Calculated properties

HSE06+D3(BJ) predicts that Nb2PdS3Se3 in Cm, monoclinic (remark: doubtful: it includes the strain energy of another functional's geometry) has a mixing energy relative to PdNb2S6 and PdNb2Se6 in the C2/m structure of 0.026 meV per atom.